Calculated properties

gaseous [TaF5]2, name: tantalum pentafluoride dimer by binary-encounter-Bethe (BEB) theory on Hartree-Fock orbitals with an ωB97M-V threshold (remark: not checked against measurements; its ionization threshold is unsure; Hartree-Fock's electronic state may differ from DFT's) => ⟨σ_ion v⟩ for Maxwellian electrons at kT_e = 2 eV 1.3e-17 m³/s, ⟨σ_ion v⟩ for Maxwellian electrons at kT_e = 3 eV 2.9e-16 m³/s, ⟨σ_ion v⟩ for Maxwellian electrons at kT_e = 5 eV 4.6e-15 m³/s, ⟨σ_ion v⟩ for Maxwellian electrons at kT_e = 10 eV 4.7e-14 m³/s
gaseous CuHCl, name: chlorohydridocopper by binary-encounter-Bethe (BEB) theory on Hartree-Fock orbitals with an ωB97M-V threshold (remark: not checked against measurements; Hartree-Fock's electronic state may differ from DFT's) => ⟨σ_ion v⟩ for Maxwellian electrons at kT_e = 2 eV 2.1e-16 m³/s, ⟨σ_ion v⟩ for Maxwellian electrons at kT_e = 3 eV 1.8e-15 m³/s, ⟨σ_ion v⟩ for Maxwellian electrons at kT_e = 5 eV 1.1e-14 m³/s, ⟨σ_ion v⟩ for Maxwellian electrons at kT_e = 10 eV 5.4e-14 m³/s
gaseous InMeCl, name: chloro(methyl)indium by binary-encounter-Bethe (BEB) theory on Hartree-Fock orbitals with an ωB97M-V threshold (remark: not checked against measurements) => ⟨σ_ion v⟩ for Maxwellian electrons at kT_e = 2 eV 4.6e-16 m³/s, ⟨σ_ion v⟩ for Maxwellian electrons at kT_e = 3 eV 3e-15 m³/s, ⟨σ_ion v⟩ for Maxwellian electrons at kT_e = 5 eV 1.7e-14 m³/s, ⟨σ_ion v⟩ for Maxwellian electrons at kT_e = 10 eV 8e-14 m³/s
gaseous RuHF2, name: difluorohydridoruthenium by binary-encounter-Bethe (BEB) theory on Hartree-Fock orbitals with an ωB97M-V threshold (remark: not checked against measurements; Hartree-Fock's electronic state may differ from DFT's) => ⟨σ_ion v⟩ for Maxwellian electrons at kT_e = 2 eV 4.5e-17 m³/s, ⟨σ_ion v⟩ for Maxwellian electrons at kT_e = 3 eV 5.2e-16 m³/s, ⟨σ_ion v⟩ for Maxwellian electrons at kT_e = 5 eV 4.7e-15 m³/s, ⟨σ_ion v⟩ for Maxwellian electrons at kT_e = 10 eV 3.2e-14 m³/s
gaseous BrF, name: bromine monofluoride by binary-encounter-Bethe (BEB) theory on Hartree-Fock orbitals with an ωB97M-V threshold (remark: not checked against measurements) => ⟨σ_ion v⟩ for Maxwellian electrons at kT_e = 2 eV 8.5e-17 m³/s, ⟨σ_ion v⟩ for Maxwellian electrons at kT_e = 3 eV 8e-16 m³/s, ⟨σ_ion v⟩ for Maxwellian electrons at kT_e = 5 eV 5.7e-15 m³/s, ⟨σ_ion v⟩ for Maxwellian electrons at kT_e = 10 eV 3.1e-14 m³/s
gaseous TiMeF, name: fluoro(methyl)titanium by binary-encounter-Bethe (BEB) theory on Hartree-Fock orbitals with an ωB97M-V threshold (remark: not checked against measurements; Hartree-Fock's electronic state may differ from DFT's) => ⟨σ_ion v⟩ for Maxwellian electrons at kT_e = 2 eV 3.8e-16 m³/s, ⟨σ_ion v⟩ for Maxwellian electrons at kT_e = 3 eV 2.2e-15 m³/s, ⟨σ_ion v⟩ for Maxwellian electrons at kT_e = 5 eV 1.2e-14 m³/s, ⟨σ_ion v⟩ for Maxwellian electrons at kT_e = 10 eV 5.5e-14 m³/s
gaseous LaMeCl2, name: dichloro(methyl)lanthanum by binary-encounter-Bethe (BEB) theory on Hartree-Fock orbitals with an ωB97M-V threshold (remark: not checked against measurements; Hartree-Fock's electronic state may differ from DFT's) => ⟨σ_ion v⟩ for Maxwellian electrons at kT_e = 2 eV 4.7e-16 m³/s, ⟨σ_ion v⟩ for Maxwellian electrons at kT_e = 3 eV 3.7e-15 m³/s, ⟨σ_ion v⟩ for Maxwellian electrons at kT_e = 5 eV 2.3e-14 m³/s, ⟨σ_ion v⟩ for Maxwellian electrons at kT_e = 10 eV 1.1e-13 m³/s
gaseous Mg(SiH3)Cl, name: chloro(silyl)magnesium by binary-encounter-Bethe (BEB) theory on Hartree-Fock orbitals with an ωB97M-V threshold (remark: not checked against measurements) => ⟨σ_ion v⟩ for Maxwellian electrons at kT_e = 2 eV 3.6e-16 m³/s, ⟨σ_ion v⟩ for Maxwellian electrons at kT_e = 3 eV 3e-15 m³/s, ⟨σ_ion v⟩ for Maxwellian electrons at kT_e = 5 eV 1.9e-14 m³/s, ⟨σ_ion v⟩ for Maxwellian electrons at kT_e = 10 eV 8.8e-14 m³/s